{"compound": "amorphous Si50La31Zr19 oxynitride with 39% N", "method": "r2SCAN+rVV10", "remark": "a learned potential made the glass", "harmonic vibrational heat capacity per unit mass at 100 K [J g⁻¹ K⁻¹]": 0.178, "harmonic vibrational heat capacity per unit mass at 150 K [J g⁻¹ K⁻¹]": 0.268, "harmonic vibrational heat capacity per unit mass at 200 K [J g⁻¹ K⁻¹]": 0.340, "harmonic vibrational heat capacity per unit mass at 250 K [J g⁻¹ K⁻¹]": 0.397, "harmonic vibrational heat capacity per unit mass at 300 K [J g⁻¹ K⁻¹]": 0.443, "harmonic vibrational heat capacity per unit mass at 400 K [J g⁻¹ K⁻¹]": 0.508}
{"compound": "Hf0.67Zr0.33O1.61N0.26 glass", "method": "r2SCAN+rVV10", "remark": "a learned potential made the glass", "harmonic vibrational heat capacity per unit mass at 100 K [J g⁻¹ K⁻¹]": 0.125, "harmonic vibrational heat capacity per unit mass at 150 K [J g⁻¹ K⁻¹]": 0.189, "harmonic vibrational heat capacity per unit mass at 200 K [J g⁻¹ K⁻¹]": 0.239, "harmonic vibrational heat capacity per unit mass at 250 K [J g⁻¹ K⁻¹]": 0.276, "harmonic vibrational heat capacity per unit mass at 300 K [J g⁻¹ K⁻¹]": 0.303, "harmonic vibrational heat capacity per unit mass at 400 K [J g⁻¹ K⁻¹]": 0.338}
{"compound": "64.5SiO2·35.5Na2O glass", "method": "r2SCAN+rVV10", "remark": "a learned potential made the glass; the cells have voids", "harmonic vibrational heat capacity per unit mass at 500 K [J g⁻¹ K⁻¹]": 1.04, "harmonic vibrational heat capacity per unit mass at 600 K [J g⁻¹ K⁻¹]": 1.08}
{"compound": "ZnO–GeO2–WO3–Al2O3 glass (51.3 mol% ZnO, 28.7 mol% GeO2, 17.4 mol% WO3, 2.6 mol% Al2O3)", "method": "r2SCAN+rVV10", "remark": "a learned potential made the glass", "harmonic vibrational heat capacity per unit mass at 100 K [J g⁻¹ K⁻¹]": 0.206, "harmonic vibrational heat capacity per unit mass at 150 K [J g⁻¹ K⁻¹]": 0.290, "harmonic vibrational heat capacity per unit mass at 200 K [J g⁻¹ K⁻¹]": 0.354, "harmonic vibrational heat capacity per unit mass at 250 K [J g⁻¹ K⁻¹]": 0.402, "harmonic vibrational heat capacity per unit mass at 300 K [J g⁻¹ K⁻¹]": 0.439, "harmonic vibrational heat capacity per unit mass at 400 K [J g⁻¹ K⁻¹]": 0.489}
{"compound": "non-crystalline Ga20Mg70Zn10", "method": "DFT (r2SCAN)", "remark": "a learned potential made the glass", "harmonic vibrational heat capacity per unit mass at 100 K [J g⁻¹ K⁻¹]": 0.425, "harmonic vibrational heat capacity per unit mass at 150 K [J g⁻¹ K⁻¹]": 0.533, "harmonic vibrational heat capacity per unit mass at 200 K [J g⁻¹ K⁻¹]": 0.584, "harmonic vibrational heat capacity per unit mass at 250 K [J g⁻¹ K⁻¹]": 0.611, "harmonic vibrational heat capacity per unit mass at 300 K [J g⁻¹ K⁻¹]": 0.626, "harmonic vibrational heat capacity per unit mass at 400 K [J g⁻¹ K⁻¹]": 0.643}
{"compound": "SiO2–Na2O–Al2O3 glass (58.2 mol% SiO2, 22.7 mol% Na2O, 19.1 mol% Al2O3)", "method": "r2SCAN+rVV10", "remark": "a learned potential made the glass", "harmonic vibrational heat capacity per unit mass at 100 K [J g⁻¹ K⁻¹]": 0.335, "harmonic vibrational heat capacity per unit mass at 150 K [J g⁻¹ K⁻¹]": 0.496, "harmonic vibrational heat capacity per unit mass at 200 K [J g⁻¹ K⁻¹]": 0.625, "harmonic vibrational heat capacity per unit mass at 250 K [J g⁻¹ K⁻¹]": 0.729, "harmonic vibrational heat capacity per unit mass at 300 K [J g⁻¹ K⁻¹]": 0.813, "harmonic vibrational heat capacity per unit mass at 400 K [J g⁻¹ K⁻¹]": 0.937}
{"compound": "Si0.83Al0.17O1.77N0.09 glass", "method": "r2SCAN+rVV10", "remark": "a learned potential made the glass", "harmonic vibrational heat capacity per unit mass at 100 K [J g⁻¹ K⁻¹]": 0.252, "harmonic vibrational heat capacity per unit mass at 150 K [J g⁻¹ K⁻¹]": 0.406, "harmonic vibrational heat capacity per unit mass at 200 K [J g⁻¹ K⁻¹]": 0.537, "harmonic vibrational heat capacity per unit mass at 250 K [J g⁻¹ K⁻¹]": 0.647, "harmonic vibrational heat capacity per unit mass at 300 K [J g⁻¹ K⁻¹]": 0.740, "harmonic vibrational heat capacity per unit mass at 400 K [J g⁻¹ K⁻¹]": 0.881}
{"compound": "amorphous Hf54La24Al11Ti11 oxide", "method": "r2SCAN+rVV10", "remark": "a learned potential made the glass", "harmonic vibrational heat capacity per unit mass at 500 K [J g⁻¹ K⁻¹]": 0.377, "harmonic vibrational heat capacity per unit mass at 600 K [J g⁻¹ K⁻¹]": 0.389}
{"compound": "Ta2O5–SiO2 glass (86.9 mol% Ta2O5, 13.1 mol% SiO2)", "method": "r2SCAN+rVV10", "remark": "a learned potential made the glass", "harmonic vibrational heat capacity per unit mass at 100 K [J g⁻¹ K⁻¹]": 0.131, "harmonic vibrational heat capacity per unit mass at 150 K [J g⁻¹ K⁻¹]": 0.191, "harmonic vibrational heat capacity per unit mass at 200 K [J g⁻¹ K⁻¹]": 0.238, "harmonic vibrational heat capacity per unit mass at 250 K [J g⁻¹ K⁻¹]": 0.273, "harmonic vibrational heat capacity per unit mass at 300 K [J g⁻¹ K⁻¹]": 0.300, "harmonic vibrational heat capacity per unit mass at 400 K [J g⁻¹ K⁻¹]": 0.337}
{"compound": "amorphous Zr41Ti25La23Sr11 oxide", "method": "r2SCAN+rVV10", "remark": "a learned potential made the glass", "harmonic vibrational heat capacity per unit mass at 100 K [J g⁻¹ K⁻¹]": 0.192, "harmonic vibrational heat capacity per unit mass at 150 K [J g⁻¹ K⁻¹]": 0.289, "harmonic vibrational heat capacity per unit mass at 200 K [J g⁻¹ K⁻¹]": 0.362, "harmonic vibrational heat capacity per unit mass at 250 K [J g⁻¹ K⁻¹]": 0.414, "harmonic vibrational heat capacity per unit mass at 300 K [J g⁻¹ K⁻¹]": 0.452, "harmonic vibrational heat capacity per unit mass at 400 K [J g⁻¹ K⁻¹]": 0.499}
{"compound": "non-crystalline Co68Nb16Si16 (at.%)", "method": "DFT (r2SCAN)", "remark": "a learned potential made the glass", "harmonic vibrational heat capacity per unit mass at 500 K [J g⁻¹ K⁻¹]": 0.405, "harmonic vibrational heat capacity per unit mass at 600 K [J g⁻¹ K⁻¹]": 0.409}
{"compound": "amorphous Al95Si5 oxynitride with 23% N", "method": "r2SCAN+rVV10", "remark": "a learned potential made the glass", "harmonic vibrational heat capacity per unit mass at 100 K [J g⁻¹ K⁻¹]": 0.212, "harmonic vibrational heat capacity per unit mass at 150 K [J g⁻¹ K⁻¹]": 0.384, "harmonic vibrational heat capacity per unit mass at 200 K [J g⁻¹ K⁻¹]": 0.540, "harmonic vibrational heat capacity per unit mass at 250 K [J g⁻¹ K⁻¹]": 0.670, "harmonic vibrational heat capacity per unit mass at 300 K [J g⁻¹ K⁻¹]": 0.774, "harmonic vibrational heat capacity per unit mass at 400 K [J g⁻¹ K⁻¹]": 0.920}